Simulation summary

With DFT (r2SCAN), we obtain for barium magnesium pyrophosphate (space group P2₁/c, #14) (at 300 K) a median MFP of heat-carrying phonons of 21 nm and a median phonon lifetime (heat-carrying modes) of 6.5 ps.
With DFT (r2SCAN), we obtain for BaSi2O5 (space group C2/c) (at 300 K) a median MFP of heat-carrying phonons of 2.0 nm and a median phonon lifetime (heat-carrying modes) of 1.1 ps.
Calculations on Gd(SO₄)(OH) (space group P2₁/c, #14) (at 300 K) with DFT (r2SCAN) yield a median MFP of heat-carrying phonons of 15 nm.
Calculations on Ce₃Au₃Bi₄ (space group I4̄3d, #220) (at 600 K) with r2SCAN+rVV10 yield a median MFP of heat-carrying phonons of 26 nm, a median phonon group velocity (heat-carrying modes) of 1.6 km/s and a median phonon lifetime (heat-carrying modes) of 15 ps.
Calculations on CuAuF₆ (space group R3̄, #148) (at 300 K) with DFT (r2SCAN) yield a median MFP of heat-carrying phonons of 23 nm, a median phonon group velocity (heat-carrying modes) of 2.7 km/s and a median phonon lifetime (heat-carrying modes) of 8.1 ps.
Calculations on HgPdP2O7 (space group C2/c) (at 300 K) with DFT (r2SCAN) yield a median MFP of heat-carrying phonons of 6.7 nm and a median phonon lifetime (heat-carrying modes) of 4.0 ps.
With DFT (r2SCAN), we obtain for RbGaCr₂O₈ (space group C2/m, #12) (at 300 K) a median MFP of heat-carrying phonons of 2.8 nm and a median phonon lifetime (heat-carrying modes) of 1.7 ps.
Calculations on NbP₄O₁₂ (space group C2/c, #15) (at 300 K) with DFT (r2SCAN) yield a median MFP of heat-carrying phonons of 22 nm, a median phonon group velocity (heat-carrying modes) of 3.3 km/s and a median phonon lifetime (heat-carrying modes) of 5.6 ps.
Calculations on K₆Si₂O₇ (space group P2₁/c, #14) (at 300 K) with DFT (r2SCAN) yield a median MFP of heat-carrying phonons of 7.0 nm and a median phonon lifetime (heat-carrying modes) of 2.6 ps.
With DFT (r2SCAN), we obtain for KAlP4O12 (space group C2/m) (at 600 K) a median MFP of heat-carrying phonons of 1.5 nm and a median phonon lifetime (heat-carrying modes) of 0.70 ps.
Calculations on Fe2SiO4 (space group R-3) (at 600 K) with r2SCAN+U yield a median MFP of heat-carrying phonons of 11 nm, a median phonon group velocity (heat-carrying modes) of 3.7 km/s and a median phonon lifetime (heat-carrying modes) of 2.7 ps.
Calculations on CrVMoO₇ (space group P1̄, #2) (at 300 K) with r2SCAN+U yield a median MFP of heat-carrying phonons of 8.5 nm and a median phonon lifetime (heat-carrying modes) of 3.9 ps.
With DFT (r2SCAN), we obtain for CCTO (CCTO) (at 600 K) a median MFP of heat-carrying phonons of 4.9 nm and a median phonon lifetime (heat-carrying modes) of 1.6 ps.
Calculations on KCdZn₂(BO₃)₂F (space group P3̄1c, #163) (at 300 K) with DFT (r2SCAN) yield a median MFP of heat-carrying phonons of 19 nm and a median phonon lifetime (heat-carrying modes) of 5.6 ps.
With DFT (r2SCAN), we obtain for CaLaO(BO₃) (space group Pnma, #62) (at 300 K) a median MFP of heat-carrying phonons of 9.3 nm and a median phonon lifetime (heat-carrying modes) of 3.1 ps.
Calculations on CsMnGa2(PO4)3·2H2O (space group C2/c) (at 300 K) with r2SCAN+U yield a median MFP of heat-carrying phonons of 19 nm and a median phonon lifetime (heat-carrying modes) of 6.4 ps.
With r2SCAN+U+rVV10, we obtain for K₂Ni(CO₃)₂·4H₂O (space group P2₁/c, #14) (at 300 K) a median MFP of heat-carrying phonons of 8.9 nm and a median phonon lifetime (heat-carrying modes) of 4.7 ps.
With DFT (r2SCAN), we obtain for indium(III) nitride (at 300 K) a median MFP of heat-carrying phonons of 270 nm, a median phonon group velocity (heat-carrying modes) of 2.7 km/s and a median phonon lifetime (heat-carrying modes) of 75 ps.
With DFT (r2SCAN), we obtain for SnSbO₄ (space group Cmmm, #65) (at 600 K) a median MFP of heat-carrying phonons of 5.6 nm, a median phonon group velocity (heat-carrying modes) of 3.2 km/s and a median phonon lifetime (heat-carrying modes) of 1.8 ps.
With DFT (r2SCAN), we obtain for Na₃Sc(BO₃)₂ (space group P2₁/c, #14) (at 300 K) a median MFP of heat-carrying phonons of 3.3 nm and a median phonon lifetime (heat-carrying modes) of 1.0 ps.
Calculations on GeOSe (space group P2₁/c, #14) (at 300 K) with r2SCAN+rVV10 yield a median MFP of heat-carrying phonons of 8.6 nm and a median phonon lifetime (heat-carrying modes) of 4.5 ps.
Calculations on lithium carbodiimide (space group I4/mmm, #139) (at 300 K) with DFT (r2SCAN) yield a median MFP of heat-carrying phonons of 38 nm, a median phonon group velocity (heat-carrying modes) of 4.1 km/s and a median phonon lifetime (heat-carrying modes) of 8.1 ps.
With DFT (r2SCAN), we obtain for EuB2O4 (space group Pbcn) (at 300 K) a median MFP of heat-carrying phonons of 8.5 nm.
With DFT (r2SCAN), we obtain for ThB₂O₅ (space group C2/c, #15) (at 300 K) a median MFP of heat-carrying phonons of 18 nm.